First-principles data

Within rev-vdW-DF2, chlorine on the sulfur site (site 1 of 2) in SnSTe in No. 156 (1 of 8 replaced) (remark: doubtful: it includes the strain energy of another functional's geometry) is found to have a substitution energy of -0.62 eV.